Simulation summary

crystal, space group, theory, result
CaLa3Ga2, "Pmc2_1, #26", r2SCAN, ⟨q_Bader⟩(Ca) 1.18 e; ⟨q_Bader⟩(La) 0.93 e; ⟨q_Bader⟩(Ga) -1.98 e
Hf2TiNi4Ge4, "Immm, #71", r2SCAN, ⟨q_Bader⟩(Hf) 1.66 e; ⟨q_Bader⟩(Ti) 1.37 e; ⟨q_Bader⟩(Ni) -0.45 e; ⟨q_Bader⟩(Ge) -0.72 e
Sr2LaIrO6, "C2/m, #12", r2SCAN, ⟨q_Bader⟩(Sr) 1.62 e; ⟨q_Bader⟩(La) 2.07 e; ⟨q_Bader⟩(Ir) 2.07 e; ⟨q_Bader⟩(O) -1.23 e
WCoPt6, C2/m, r2SCAN, ⟨q_Bader⟩(W) 1.46 e; ⟨q_Bader⟩(Co) 0.73 e; ⟨q_Bader⟩(Pt) -0.36 e
KAuHfTe3, "P2_1/m, #11", r²SCAN+rVV10, ⟨q_Bader⟩(K) 0.79 e; ⟨q_Bader⟩(Au) -0.36 e; ⟨q_Bader⟩(Hf) 1.86 e; ⟨q_Bader⟩(Te) -0.76 e
CrAu4, "I4/m, #87", r2SCAN, ⟨q_Bader⟩(Cr) 1.04 e; ⟨q_Bader⟩(Au) -0.26 e
C4H5N3O4S, P21/c, r²SCAN+rVV10, ⟨q_Bader⟩(C) 1.26 e; ⟨q_Bader⟩(H) 0.50 e; ⟨q_Bader⟩(O) -1.24 e; ⟨q_Bader⟩(N) -0.99 e; ⟨q_Bader⟩(S) 0.41 e
Sr2RhGa3, "P6_3/mmc, #194", r2SCAN, ⟨q_Bader⟩(Sr) 1.27 e; ⟨q_Bader⟩(Rh) -1.13 e; ⟨q_Bader⟩(Ga) -0.47 e
Pd2InGa2, "P-3m1, #164", r2SCAN, ⟨q_Bader⟩(Pd) -0.73 e; ⟨q_Bader⟩(In) 0.68 e; ⟨q_Bader⟩(Ga) 0.39 e
EuY3V4O16, "C222, #21", r2SCAN, ⟨q_Bader⟩(Eu) 2.20 e; ⟨q_Bader⟩(Y) 2.32 e; ⟨q_Bader⟩(V) 2.27 e; ⟨q_Bader⟩(O) -1.14 e
In2ZrI4Cl2, "C2/m, #12", r²SCAN+rVV10, ⟨q_Bader⟩(In) 0.71 e; ⟨q_Bader⟩(Zr) 2.18 e; ⟨q_Bader⟩(I) -0.56 e; ⟨q_Bader⟩(Cl) -0.69 e
K2ZrO3, "Pnma, #62", r2SCAN, ⟨q_Bader⟩(K) 0.84 e; ⟨q_Bader⟩(Zr) 2.48 e; ⟨q_Bader⟩(O) -1.38 e
Ti3GaCN, P-3m1, r2SCAN, ⟨q_Bader⟩(Ti) 1.59 e; ⟨q_Bader⟩(Ga) -0.97 e; ⟨q_Bader⟩(C) -1.95 e; ⟨q_Bader⟩(N) -1.87 e
Ag2Ru2O7, "C2/m, #12", r2SCAN, ⟨q_Bader⟩(Ag) 0.89 e; ⟨q_Bader⟩(Ru) 2.13 e; ⟨q_Bader⟩(O) -0.86 e
LaOsSi, "P4/nmm, #129", r2SCAN, ⟨q_Bader⟩(La) 1.27 e; ⟨q_Bader⟩(Os) -1.37 e; ⟨q_Bader⟩(Si) 0.09 e
ScMgIrPt, "P4mm, #99", r2SCAN, ⟨q_Bader⟩(Sc) 1.65 e; ⟨q_Bader⟩(Mg) 1.62 e; ⟨q_Bader⟩(Ir) -1.70 e; ⟨q_Bader⟩(Pt) -1.57 e